Calculated properties

r²SCAN+rVV10 predicts that BaSrAgSb (F$\bar{4}$3m) has a barium phonon band centre of 80 1/cm, a strontium phonon band centre of 89 1/cm, a silver phonon band centre of 52 1/cm and an antimony phonon band centre of 87 1/cm. r²SCAN+rVV10 predicts that Ba$_2$Bi$_2$O$_2$Te$_3$ (C2/m) has a barium phonon band centre of 94 1/cm, a bismuth phonon band centre of 82 1/cm, an oxygen phonon band centre of 339 1/cm and a tellurium phonon band centre of 84 1/cm. DFT (r2SCAN) predicts that SrBe$_3$O$_4$ (P$\bar{6}$2c) has a strontium phonon band centre of 138 1/cm, a beryllium phonon band centre of 709 1/cm and an oxygen phonon band centre of 486 1/cm. r²SCAN+U predicts that CuCrO2 (R-3m) has a copper phonon band centre of 165 1/cm, a chromium phonon band centre of 319 1/cm and an oxygen phonon band centre of 513 1/cm. r²SCAN+U predicts that BaFe2(P2O7)2 (P-1) has a barium phonon band centre of 85 1/cm, an iron phonon band centre of 255 1/cm, a phosphorus phonon band centre of 642 1/cm and an oxygen phonon band centre of 521 1/cm. r²SCAN+rVV10 predicts that AuS (C2/m) has a gold phonon band centre of 96 1/cm and a sulfur phonon band centre of 297 1/cm. DFT (r2SCAN) gives BaAg2MnS4 (I222) a silver phonon band centre of 77 1/cm, a barium phonon band centre of 80 1/cm, a manganese phonon band centre of 192 1/cm and a sulfur phonon band centre of 199 1/cm. DFT (r2SCAN) predicts that silinaite (NaLiSi$_2$O$_5$·2H$_2$O) has a sodium phonon band centre of 176 1/cm, a lithium phonon band centre of 418 1/cm, a hydrogen phonon band centre of 1707 1/cm, a silicon phonon band centre of 598 1/cm and an oxygen phonon band centre of 467 1/cm. r²SCAN+rVV10 predicts that Gd$_2$GeCl$_2$ (P$\bar{3}$m1) has a ⟨ω$_{ph}$⟩ of 137 1/cm, a Debye temperature from the mean lattice vibrational frequency of 264 K, a largest gap in the phonon spectrum of 0 1/cm, an E$_{ZPE}$ of 25.6 meV atom⁻¹ and a heat capacity per unit mass at constant volume and 298 K of 0.262 J g⁻¹ K⁻¹. r²SCAN+rVV10 predicts that CdSn$_2$F$_6$·6H$_2$O (P$\bar{1}$) has a cadmium phonon band centre of 110 1/cm, a tin phonon band centre of 119 1/cm, an oxygen phonon band centre of 392 1/cm, a hydrogen phonon band centre of 1699 1/cm and a fluorine phonon band centre of 237 1/cm. DFT (r2SCAN) gives BaCoOS (Cmcm) a barium phonon band centre of 94 1/cm, a cobalt phonon band centre of 196 1/cm, an oxygen phonon band centre of 313 1/cm and a sulfur phonon band centre of 234 1/cm. r²SCAN+U+rVV10 gives Co$_3$MnO$_8$ (R$\bar{3}$m) a cobalt phonon band centre of 347 1/cm, a manganese phonon band centre of 330 1/cm and an oxygen phonon band centre of 504 1/cm. DFT (r2SCAN) gives InAlP$_2$ (I$\bar{4}$2d) an indium phonon band centre of 123 1/cm, an aluminum phonon band centre of 308 1/cm and a phosphorus phonon band centre of 298 1/cm. DFT (r2SCAN) predicts that Ba$_3$YIr$_2$O$_9$ (P6$_3$/mmc) has a barium phonon band centre of 87 1/cm, an yttrium phonon band centre of 208 1/cm, an iridium phonon band centre of 205 1/cm and an oxygen phonon band centre of 389 1/cm. DFT (r2SCAN) gives CrRhAs (P$\bar{6}$2m) a chromium phonon band centre of 165 1/cm, a rhodium phonon band centre of 151 1/cm and an arsenic phonon band centre of 192 1/cm. DFT (r2SCAN) predicts that half-Heusler NbRuSb (F$\bar{4}$3m) has a niobium phonon band centre of 189 1/cm, a ruthenium phonon band centre of 196 1/cm and an antimony phonon band centre of 161 1/cm. DFT (r2SCAN) predicts that MgAlCrS$_4$ (Imma) has a magnesium phonon band centre of 270 1/cm, an aluminum phonon band centre of 277 1/cm, a chromium phonon band centre of 235 1/cm and a sulfur phonon band centre of 266 1/cm. DFT (r2SCAN) predicts that Li$_2$PaWO$_6$ (P$\bar{1}$) has a lithium phonon band centre of 363 1/cm, a protactinium phonon band centre of 135 1/cm, a tungsten phonon band centre of 174 1/cm and an oxygen phonon band centre of 379 1/cm. r²SCAN+rVV10 gives Rb$_2$ZnGeSe$_4$ (I$\bar{4}$2m) a rubidium phonon band centre of 85 1/cm, a zinc phonon band centre of 135 1/cm, a germanium phonon band centre of 201 1/cm and a selenium phonon band centre of 135 1/cm. r²SCAN+rVV10 predicts that GeAsP (P2$_1$) has a germanium phonon band centre of 191 1/cm, an arsenic phonon band centre of 168 1/cm and a phosphorus phonon band centre of 285 1/cm. DFT (r2SCAN) gives Fe6GaGe (P4/mmm) an iron phonon band centre of 210 1/cm, a gallium phonon band centre of 190 1/cm and a germanium phonon band centre of 183 1/cm. DFT (r2SCAN) predicts that FeN (F-43m) has a ⟨ω$_{ph}$⟩ of 369 1/cm, a Debye temperature from the mean lattice vibrational frequency of 707 K, a largest gap in the phonon spectrum of 161 1/cm, an E$_{ZPE}$ of 68.5 meV atom⁻¹ and a heat capacity per unit mass at constant volume and 298 K of 0.537 J g⁻¹ K⁻¹. DFT (r2SCAN) gives Sr2GaGeN (P21/m) a strontium phonon band centre of 119 1/cm, a gallium phonon band centre of 181 1/cm, a germanium phonon band centre of 142 1/cm and a nitrogen phonon band centre of 375 1/cm. DFT (r2SCAN) gives Gd$_2$Si$_2$O$_7$ (P$\bar{1}$) a gadolinium phonon band centre of 131 1/cm, a silicon phonon band centre of 587 1/cm and an oxygen phonon band centre of 486 1/cm.